formula & symmetry & case & theory & result \\
\hline
ordered In₀.₄Ga₀.₆As & #160 & +1.5% isotropic strain within the (0001) plane & PET-MAD-S 1.6+D3(BJ) (machine-learned potential) & cell volume per atom 25.2 Å3/atom \\
LaScTe3 & P3m1 & - & PBE+D3(BJ) & lowest ω_opt(Γ) (< 0 if imaginary) 17.87 cm-1 \\
WSeTe & #187 & - & rev-vdW-DF2 & formation enthalpy -0.27 eV/atom \\
Ga8P3As5 & Amm2 & - & DFT-r2SCAN & m_e* 0.08 m_0 \\